amorphous In-Ga-Zn oxide (In:Ga:Zn = 10:1:1), In atom (bonded to 5 O; 3.05 Å from the defect) at an O vacancy holding two H (charge 0; as two H on metals; the missing O was bonded to 3 In and 1 Ga; nearest metals Ga at 1.8 Å, In at 2.3 Å, In at 2.4 Å, In at 2.5 Å and In at 3.6 Å) by DFT-r2SCAN (remark: such values missed their lab check, which had only other elements; a learned potential made the glass; includes a lasting rearrangement of the glass) -> C_Q (e²qQ/h) of ¹¹⁵In 190 MHz, asymmetry parameter η of the electric field gradient tensor 0.68
gaseous AlHBr, name: bromohydridoaluminium by binary-encounter-Bethe (BEB) theory on Hartree-Fock orbitals with an ωB97M-V threshold (remark: this method missed its lab check) -> maximum total ionisation cross section by electron impact 8.03 Å²
4H-SiC in P63mc, C on Si's site next to P on Si's site, 4H polytype, charge 0, spin 1/2, on the quasi-cubic site of Si and the quasi-cubic site of Si, about C1 symmetry, nucleus: C with 3 C at 1.56 to 1.57 Å, part of the defect and with the most spin by r2SCAN on HSE06 geometries (remark: this charge is never the stable one; in a test radical the isotropic part was over 25% off the all-electron value) -> ¹³C Fermi contact term a 179 MHz, b(¹³C) (where A∥ = a + 2b) 63.6 MHz
m-ZrO₂, substitutional Ag impurity at the Zr site, net spin moment: 0 μB for charge -1, 1 μB for charge -2 by DFT-HSE06 -> ΔQ (-1/-2) 2.97 amu^½ Å, max. atomic displacement, -1/-2 0.23 Å
substitutional aluminum (Al_Zr) near the interface in an amorphous ZrO₂-on-Al₂O₃ stack, both layers amorphous, 4.7 Å from interface 1 in a-ZrO₂, coordinated by 6 O by DFT-HSE06 (remark: one site in one model; involves a charge at which the stack's own anions bond to each other; not converged with the cell's size; this method missed its lab check) -> disproportionation energy U_eff for 2 D^q → D^(q+1) + D^(q−1), q = 0 -0.61 eV
Zn2SnO4 (P4122) with F on 1.56% of the O sites (7.7×10²⁰ cm⁻³), periodic array of neutral dopants, site beside 3 Zn and 1 Sn, at the undoped r2SCAN lattice, site symmetry 1, no spin-orbit coupling by LAK on r2SCAN geometries (remark: not checked against measurements) -> calculated energy gap of the pure host crystal 2.267 eV
aqueous [PtCl(OH)3]²⁻, square planar, singlet by B3LYP-D4/C-PCM with no outer waters -> length of the Pt–Cl bond 2.369 Å, shortest distance from Pt to a coordinated hydroxide oxygen 2.036 Å, maximum Pt–O bond length to a hydroxide ligand 2.050 Å
single O₂ molecule in an interstitial position in amorphous Ga₂O₃, mean over sites beside voids by HISS (remark: a learned potential made the glass; not checked against measurements; only 4 of 8 sites gave a value; it may sooner change its charge at most sites; a lower hop is often missed; one hop doesn't show how mobile it is; the sites that gave a value needn't be typical) -> minimum energy barrier for one O₂ hop to another site at charge 0 2.95 eV
rock salt-type GaN:Sr,Ge (4.17% Sr, 4.17% Ge, relative to all cations), relaxed lattice parameters and positions (zero stress), one Ga₄₄Sr₂Ge₂N₄₈ SQS, no configurational averaging by DFT-r2SCAN (remark: not checked against measurements) -> a-axis lattice parameter 4.273 Å
t-phase HfO₂ (P42/nmc) with 6.25% La (cation-site basis) and 1.56% compensating O vacancies (O-site basis), on a (111) polar-phase template at -1% epitaxial strain, in its own energetically favored orientation, one Hf₃₀La₂O₆₃ quasirandom configuration by DFT-PBEsol (remark: the same calculation in r2SCAN+rVV10 missed its lab check; the tetragonal cell is distorted, and is tetragonal only on average) -> ΔE relative to the polar Pca2_1 film 22.9 meV per formula unit
wurtzite GaN in P63mc, Mn on Ga's site next to S on N's site, charge +1, Cs symmetry, local vibrational mode: the highest of 3, in a phonon gap by DFT-r2SCAN -> proportion of the vibrational mode's kinetic energy localised on the sulfur of the defect 0.75, kinetic energy fraction of the mode localized on the larger contributor of the 2 Ga neighbors at 2.24 Å from the defect S 0.11, mode KE fraction on one Ga at 2.24 Å from defect S (lower of 2 values) 0.10, vibration angle of the defect's S atom with respect to the c-axis 90 °
interstitial H in amorphous In2O3 (in cells of 150 atoms), averaged over sites by HSE06 + transition-state theory with r2SCAN prefactors (remark: a learned potential made the glass; not checked against measurements; in r2SCAN it would probably ionise first at most sites; a larger cell would probably lower r2SCAN's barrier at most sites) -> common logarithm of the jump frequency in s⁻¹ for the lowest-barrier H migration step among metal cations, charge state -1, at 100 °C 2.3, common logarithm of the jump frequency in s⁻¹ for the lowest-barrier H migration step among metal cations, charge state -1, at 250 °C 5.4, common logarithm of the jump frequency in s⁻¹ for the lowest-barrier H migration step among metal cations, charge state -1, at 400 °C 7.2